Computed values

At the r2SCAN+rVV10 level, Rb4Sc3PaSe8 (space group R-3m) shows a formation energy per atom of -1.8 eV atom⁻¹. According to r²SCAN, GaCuPdCa (space group R3m, No. 160) has a mean Ca Bader volume of 15.1 Å³, a mean Pd Bader volume of 25.3 Å³, a mean Cu Bader volume of 19.1 Å³ and a mean Ga Bader volume of 19.7 Å³. According to r2SCAN shifted to the HSE06 gap, double perovskite MgBa₂TeO₆ has a static refractive index n(0) of 1.91, an ε_∞ of 3.64, an index of refraction at 589 nm of 1.94, an Abbe's number of 45, an optical absorption edge at 1 μm⁻¹ (direct transitions only) of 4.48 eV and a theoretical blueshift of the absorption onset from the bandgap of 0.55 eV. At the r²SCAN level, AlMn₂V₃ (space group P4mm, No. 99) shows a mean V Bader volume of 12.4 Å³, a mean Mn Bader volume of 15.3 Å³ and a mean Al Bader volume of 13.4 Å³. According to r²SCAN, LaCr4N4 (space group I4/m) has a real part of the relative permittivity at 633 nm of 4.2 and an absorptive part ε_2 of the complex permittivity for 633 nm light of 17. According to r²SCAN, Au₂Mn₄CN (space group P3̄m1, No. 164) has a rigidity modulus of 65.6 GPa, an E-modulus of 169 GPa, a Poisson ratio of 0.29, a crystallographic density D_x of 10.4 g/cm3, an inverse volume compressibility of 132 GPa and a Ranganathan–Ostoja-Starzewski anisotropy index of 0.02. At the HSE level, Rb3Ce(AsO4)2 (space group P-3m1) shows a theoretical minimum direct band gap of 3.79 eV. In experiments on Mg2SnO4 (Fd-3m), the density is 4.74 g/cm³. According to r²SCAN, inverse spinel magnesium orthostannate (space group Imma, No. 74) has a rigidity modulus of 74.9 GPa, an E-modulus of 192 GPa, a Poisson ratio of 0.28, a crystallographic density D_x of 4.76 g/cm3, an inverse volume compressibility of 146 GPa and a Ranganathan–Ostoja-Starzewski anisotropy index of 0.59. At the r2SCAN+rVV10 level, C₄H₄O₂ (space group P1̄, No. 2) shows a bulk modulus B of 13 GPa. At the r²SCAN level, Co₃Ni₃Se₈ (space group R3̄m, No. 166) shows a shortest Ni–Se distance of 2.28 Å and a shortest Co–Se distance of 2.37 Å. According to r²SCAN, Ba2Pd3PtSb4 (space group P-4m2) has a lightness in the CIE L*a*b* color space of 70, a CIELAB red-green coordinate a* of 11, a yellowness (b*) of 9 and a metric chroma C*_ab of 14. According to r²SCAN, Ca2Sc4Bi3O2 (space group I4/mmm) has a magnetic moment of 0.0 μB/atom. According to r²SCAN, Ca2Pt4AgSn3 (space group P-4m2) has a reflectivity at 450 nm of 42 %, a reflectivity at 550 nm of 57 %, a reflectivity at 633 nm of 63 % and a reflectivity at 650 nm of 64 %. At the r²SCAN level, Ni₂SrSi₂N (space group I4/mmm, No. 139) shows a N(E_F) of 0.32 per eV per atom. According to r2SCAN+rVV10, AlPSe₄ (space group P4̄2c, No. 112) has a m_e* of 0.87 m₀. According to r²SCAN, Rh₄Y₃Ge₄ (space group Immm, No. 71) has a reflectance trough wavelength of 520 nm and a reflectance at the dip of 42 %.